First-principles data

compound	case	theory	remark	log10[k(250 °C)/s⁻¹] for the adsorbed precursor state reacting
OH-terminated amorphous SiO2 (4.1 OH nm⁻²)	reaction O-H* + Ru(EtCp)2 → O-Ru(EtCp)* + EtCpH (Ru(EtCp)2 = bis(ethylcyclopentadienyl)ruthenium) at a full inhibitor layer of CF3COOH (bound by CF3COOH + OH* → C2O2F3* + H2O; 3.4 per nm²), 1.45 nm² periodic slab, gas held at 10 Pa	transition-state theory on rev-vdW-DF2//r2SCAN+rVV10	not checked against measurements; a higher saddle may lie on the way; crowded by its periodic images; from a constrained structure, not a true saddle; one patch of a glass that a learned potential made; the slab has a lower form; with estimated vibrations	-23.1